Calculated properties

We ran HSE06 hybrid DFT on a sheet of molybdenum ditelluride and found that its electron affinity (EA) is 3.48 eV.
When a sheet of copper(I) chloride is calculated with DFT-LDA, the electron affinity (EA) is 3.83 eV.
We ran WC on a sheet of WSSe (remark: doubtful) and found that its electron affinity (EA) is 4.05 eV.
When a sheet of titanium disulfide (on the lattice of SnS2) is calculated with DFT (PBE), the electron affinity (EA) is 5.77 eV.
We ran HSE06@PBE on a sheet of GaN and found that its electron affinity (EA) is 2.61 eV.
We ran DFT-LDA on a sheet of Mo2SeTe3 (remark: doubtful) and found that its electron affinity (EA) is 4.25 eV.
We ran PBE0@PBE on a sheet of gallium(II) sulfide and found that its electron affinity (EA) is 3.21 eV.
We ran r2SCAN meta-GGA on a sheet of ScTeCl (+1.2% uniaxial strain in its plane, at right angles to a shortest lattice vector) and found that its electron affinity (EA) is 4.89 eV.
When a sheet of Ge2SSe (+4% uniaxial strain along a shortest lattice vector) is calculated with rev-vdW-DF2, the electron affinity (EA) is 3.72 eV.
We ran DFT-LDA on a sheet of Ga4N3Cl3 (+1% uniaxial strain along a shortest lattice vector) (remark: doubtful) and found that its electron affinity (EA) is 4.58 eV.
When a sheet of SnPbSSe (+1.5% biaxial strain in its plane) is calculated with DFT-LDA (remark: doubtful), the electron affinity (EA) is 3.23 eV.
When a sheet of GeCrTe3 (+1.2% biaxial strain in its plane) is calculated with TPSS, the electron affinity (EA) is 4.57 eV.
We ran DFT (PBE) on a sheet of AsSbSeTe2 (+6% biaxial strain in its plane) and found that its electron affinity (EA) is 5.15 eV.
When a sheet of germanium monosulfide (+1.2% uniaxial strain in its plane, at right angles to a shortest lattice vector) is calculated with DFT (PBEsol), the electron affinity (EA) is 3.41 eV.
When a sheet of ScSbSeTe2 (+2% biaxial strain in its plane) is calculated with DFT (PBEsol) (remark: doubtful), the electron affinity (EA) is 4.24 eV.
When a sheet of Si3C5 (+1.6% biaxial strain in its plane) is calculated with r2SCAN meta-GGA (remark: doubtful), the electron affinity (EA) is 4.00 eV.
When a sheet of WMoTe4 is calculated with HSE06 hybrid DFT, the electron affinity (EA) is 3.57 eV.
When a sheet of Sb2Se2Te (+3% biaxial strain in its plane) is calculated with HSE06@PBE, the electron affinity (EA) is 4.89 eV.
We ran HSE06 hybrid DFT on a sheet of Ge2PBr (+2.4% biaxial strain in its plane) and found that its electron affinity (EA) is 4.41 eV.
When a sheet of lead selenide (+2% biaxial strain in its plane) is calculated with LAK, the electron affinity (EA) is 2.81 eV.
When a sheet of BiSbS3 is calculated with revPBE+D3(BJ), the electron affinity (EA) is 4.83 eV.
When a sheet of WMoS4 (-1% uniaxial strain in its plane, at right angles to a shortest lattice vector) is calculated with MS2, the electron affinity (EA) is 4.26 eV.
When a sheet of HfZrS4 (-1.5% biaxial strain in its plane) is calculated with r2SCAN meta-GGA, the electron affinity (EA) is 5.25 eV.
We ran HSE06+D3(BJ) on a sheet of BiPN2F2 and found that its electron affinity (EA) is 2.32 eV.
We ran DFT (PBE) on a sheet of MnBiSbTe4 and found that its electron affinity (EA) is 4.03 eV.
When a sheet of SnSe (on the lattice of GeSe) is calculated with DFT (PBEsol), the electron affinity (EA) is 3.21 eV.
We ran MS2 on a sheet of HfSSe and found that its electron affinity (EA) is 5.04 eV.
We ran DFT (PBEsol) on a sheet of GeAsSe (+2% uniaxial strain in its plane, at right angles to a shortest lattice vector) and found that its electron affinity (EA) is 3.99 eV.
When a sheet of Hf3TiSSe7 (+4% biaxial strain in its plane) is calculated with DFT (PBE), the electron affinity (EA) is 5.48 eV.
We ran HSE06 hybrid DFT on a sheet of SnO2 (on the lattice of PtO2) and found that its electron affinity (EA) is 4.99 eV.
We ran DFT (PBE) on a sheet of SnGeSb4Te8 (+1.6% uniaxial strain in its plane, at right angles to a shortest lattice vector) (remark: doubtful) and found that its electron affinity (EA) is 5.01 eV.
We ran revPBE on a sheet of Ti2S3Se and found that its electron affinity (EA) is 5.70 eV.